Simulation summary

Q: What does TM give for rock-salt zirconium(III) nitride (No. 225)?
A: The DOS within ~0.4 eV of E_F is 0.325 states/eV per atom.

Task: estimate the SOGGA result for a neutral Mo-site vacancy in MoPtNi2 (No. 139) (32-site supercell).
Answer: DOS within ~0.4 eV of E_F 0.863 states/eV per atom

Task: estimate the DFT (LDA) result for a P substitutional on Se (site 5 of 5) in Zr4SnSe5Te5 (No. 156) (1-in-20 replacement).
Answer: DOS within ~0.4 eV of E_F 0.282 states/eV per atom

Task: estimate the DFT (r2SCAN) result for a Pt substitutional on Au in BaAuGe (No. 198) (12.5% Pt doping).
Answer: DOS within ~0.4 eV of E_F 0.450 states/eV per atom

Task: estimate the r²SCAN+rVV10 result for a Mo substitutional on Ta in ScTaCr4 (No. 216) (25% Mo doping).
Answer: DOS within ~0.4 eV of E_F 0.557 states/eV per atom

Task: estimate the hybrid DFT (HSE06) result for SrW4O12 (No. 229).
Answer: DOS within ~0.4 eV of E_F 0.123 states/eV per atom

Q: What does vdW-DF-C09 give for Pt5Cu (No. 65)?
A: The DOS within ~0.4 eV of E_F is 1.085 states/eV per atom.

Q: What does DFT (LDA) give for a neutral In-site vacancy in CaMgIn (No. 139) (30-site supercell)?
A: The DOS within ~0.4 eV of E_F is 0.637 states/eV per atom.